Computed values

crystal	symmetry	system	functional	remark	result
KTbS2	R-3m	holes	r²SCAN+SOC	-	Seebeck coefficient at 600 K and a carrier concentration of 1e+18 cm⁻³ 634 μV/K; Seebeck coefficient at 600 K and a carrier concentration of 1e+19 cm⁻³ 437 μV/K; Seebeck coefficient at 600 K and a carrier concentration of 1e+20 cm⁻³ 252 μV/K; Seebeck coefficient at 600 K and a carrier concentration of 1e+21 cm⁻³ 107 μV/K
Au2 Hf1 Te3	No. 12	electron transport	r²SCAN+SOC	The undoped crystal's own electrons and holes change the coefficient by 10 μV/K or more up to 10¹⁹ per cm³ at 600 K and up to 10²⁰ at 900 K, and the second set's often at heavier doping and lower temperature too. Those values hang on the gap, and on giving electrons and holes the same relaxation time. r2SCAN usually makes a gap too narrow. HSE06 gives these bands a gap of 0.71 eV	largest ratio of power factor to scattering time at 300 K 21 ×10¹⁰ W/(m K² s); largest ratio of power factor to scattering time at 600 K 43 ×10¹⁰ W/(m K² s); largest ratio of power factor to scattering time at 900 K 54 ×10¹⁰ W/(m K² s)